First-principles data

ordered Hg₀.₅Cd₀.₅S (Pna2₁, No. 33), In on the Cd site, in the growth that favours it most by r²SCAN+rVV10 with HSE06 band edges → formation energy with Fermi level in mid gap -0.40 eV
zirconium titanium nitride (ZrTi₂N) (Cmmm, No. 65), (110) surface, Zr-terminated, with Ti beneath by r²SCAN → work function 3.0 eV
B3 Nd1 O6 (C2/c, No. 15), Co on the Nd site by HSE06 (remark: 4f levels left out) → transition level above valence band (-2/-4) 6.30 eV, transition level below conduction band (-2/-4) 1.08 eV
B2 O6 Zn3 (P-1, No. 2), (001) surface, O-terminated, with ZnB beneath by r²SCAN → surface energy 0.7 J/m²
cesium thulium sulfide (CsTmS₂) (R-3m, No. 166), P on the S site, in the growth that favours it most by r²SCAN+rVV10 with HSE06 band edges → formation energy with Fermi level at valence band top (charge +3) -0.23 eV, formation energy with Fermi level at valence band top (charge +2) 0.21 eV, formation energy with Fermi level at valence band top (charge +1) 0.82 eV, formation energy with Fermi level at valence band top (charge 0) 1.66 eV, formation energy with Fermi level at valence band top (charge -1) 2.99 eV
cadmium beryllium selenide (CdBeSe₂) (Pna2₁, No. 33), Se on the Cd site by DD-RSH-CAM (remark: further charges may be stable) → transition level above valence band (+2/+1) 0.28 eV, transition level below conduction band (+2/+1) 3.03 eV, transition level above valence band (+1/0) 0.82 eV, transition level below conduction band (+1/0) 2.49 eV, transition level above valence band (0/-2) 2.08 eV, transition level below conduction band (0/-2) 1.23 eV
YAlSi (Cmcm) by r²SCAN → nearest neighbours (Al–Si) 2.65 Å, nearest neighbours (Y–Si) 2.92 Å
ordered Mg₀.₅Cd₀.₅O (R-3m, No. 166), F on the O site by r²SCAN with HSE06 band edges → transition level above valence band (+1/0) 2.92 eV, transition level below conduction band (+1/0) 0.02 eV
baddeleyite-type HfO₂, La–S complex (La_Hf–S_O) by HSE06 (remark: the host may rearrange around La_Hf–S_O(+7); La_Hf–S_O(+7) may not be converged; the host may rearrange around La_Hf(+2); S_O(+8) may not be converged; a level of La_Hf–S_O may be missing) → binding energy (positive if they attract) (Fermi level at the host's own trapped hole's level) 0.38 eV
chekhovichite (Bi₂Te₂O₅(TeO₃)₂), O vacancy, site 4e at 0.06 0.65 0.34 by HSE06 → transition level above valence band (+2/0) 2.20 eV, transition level below conduction band (+2/0) 1.87 eV, transition level above valence band (0/-2) 2.52 eV, transition level below conduction band (0/-2) 1.54 eV
PdSe (P42/mbc), interstitial H by r²SCAN with HSE06 band edges → transition level above valence band (+1/0) 0.91 eV, transition level below conduction band (+1/0) 0.01 eV
tetragonal chalcocite (Cu₂S), N on the S site by r²SCAN with HSE06 band edges → transition level above valence band (0/-1) 0.09 eV, transition level below conduction band (0/-1) 1.64 eV
Rh (Fm-3m, No. 225), dilute solid solution of tin by r²SCAN (remark: it replaces Rh) → heat of solution from its element -0.73 eV, heat of solution at saturation 0.42 eV, change of volume 5.4 Å³ per solute atom, strongest binding with a neighbouring vacancy 0.20 eV
S1 Se2 Zn3 (Cc, No. 9), interstitial Se by r²SCAN with HSE06 band edges → unpaired electrons (charge +2) 0.00, unpaired electrons (charge +1) 1, unpaired electrons (charge 0) 0.00
rubidium tin telluride (Rb₂SnTe₅) (I4/mcm, No. 140), (110) surface, terminated by a half layer of Rb, with Te beneath, from the bulk band edges by r²SCAN+rVV10 → electron affinity 2.5 eV
beryllium zinc tin arsenide (BeZnSn₂As₄) (I-4, No. 82) by r²SCAN → formation energy -0.3 eV per atom
europium rhodium germanide (EuRhGe₃) (I4mm, No. 107), (100) surface, EuRhGe₃-terminated, with EuRhGe₃ beneath by r²SCAN → surface energy 1.0 J/m²
LaMg₃Bi₃ intermetallic (R-3, No. 148), Zr on the La site, in the growth that favours it most by r²SCAN+rVV10 with HSE06 band edges (remark: further charges may be stable) → formation energy with Fermi level in mid gap 1.28 eV
YIn4Cl7 (C2/m) by r²SCAN+rVV10 → volume 29 Å³ per atom
half-Heusler HfIrSb (F-43m, No. 216), (100) surface, terminated by a half layer of Ir, with HfSb beneath by r²SCAN → filled surface states above valence top 0.64 eV, empty surface states below conduction bottom 0.56 eV, tensile surface stress averaged over directions 1.1 N/m
β-BaP₂O₆, (011) surface, BaO-terminated, with PO₂ beneath by r²SCAN → outer atoms move out from slab middle (O) 0.00 Å, outer atoms move out from slab middle (Ba) -0.48 Å
Ho₆Ni₂Sn intermetallic (Immm, No. 71), (101) surface, terminated by a half layer of Sn, with HoNi beneath by r²SCAN → work function 3.6 eV
As1 Ge1 Se1 (C2/m, No. 12) by r²SCAN+rVV10 → exfoliation energy 21.7 meV/Å², exfoliation energy 94 meV/atom, layer ionisation energy 4.91 eV, layer electron affinity 4.06 eV
MgPdAgGa (F-43m), (110) surface, ending in MgPdAgGa over MgPdAgGa by r²SCAN → work function 4.4 eV